First-principles data

When N on Si's site with added H near the interface of SiO2 on Si(001) (model 2) (8.3 Å into the Si from interface 1) is calculated with r²SCAN (remark: one site in one model; the passivant doesn't stay bonded at the defect; not checked against measurements), the Eb (positive if bound) vs. H_i at a depth of 7.0 Å in Si, at EF = Ev(Si) is 1.58 eV, the binding energy relative to interstitial H at a depth of 7.0 Å in the Si (positive if bound) with the Fermi level at Si midgap is 2.04 eV and the E_bind w.r.t. interstitial H lying 7.0 Å into the Si (εF = E_CBM of Si, positive if exothermic) is 1.90 eV.